DFT results

Crystal & System & Method & Remark & IR intensity per cell summed over both in-plane directions [km/mol] \\
\hline
hydroxylated (101) face of α-cristobalite SiO2 with 4.9 OH nm⁻² present as single silanols & band of the symmetric Hf-O stretch of O bonded to C and Hf (mixed with the O-C stretch of CH3 bonded to O; one mode per cell) at the reacting site after the step O-Hf(OMe)3* + H2S → O-Hf(OMe)2(SH)* + MeOH (earlier: Hf(OMe)4 monomer binds at O-H and loses OMe as MeOH), 1.6 nm² cell & DFT-PBEsol & not checked against measurements; the product may have lower forms; less sure, as it couples to atoms that were held; rough, from few k-points & 14 \\